[r²SCAN] monoclinic HfTi5N5 (space group #12), dilute Y dopant: heat of solution of Y = 0.54 eV, heat of solution of Y at saturation = 1.24 eV, change of volume by one atom of Y = 8.9 Å³
[r²SCAN] orthorhombic WCrB (space group #62): net moment = 0.00 μB/atom
[r2SCAN+rVV10] In32P31F (space group P-43m), (221) surface (remark: may be polar): surface energy = 0.98 J/m2
[the study of adsorption in HSE06+D4 (starting from r2SCAN's structures)] chalcopyrite CdGeP2 (space group I-42d), (100) surface: adsorption energy of O by HSE06+D4 = -0.28 eV, adsorption energy of S by HSE06+D4 = -1.41 eV, adsorption energy of O less that of S by HSE06+D4 = 1.13 eV
[r²SCAN] Ti2Mn3Si (space group P63/mmc), (0001) surface: surface energy = 2.57 J/m2
[r2SCAN+rVV10] Cs2BaP2O6 (space group R-3m): net moment = 0.00 μB/atom
[r2SCAN+rVV10] cubic Ca2AlNbO6 (space group #225): net moment = 0.00 μB/atom
[r²SCAN] monoclinic Sr3(BO3)2 (space group #12): energy of formation = -3.05 eV/atom